Simulation summary

DFT (r2SCAN) run on La2PtAl6Si4 (R-3m) finished: incompressibility = 88 GPa
r2SCAN+U run on monoclinic CoCuTeO₆ (Pc) finished: energy offset ΔE to the next same-spin valence band = 0.00 eV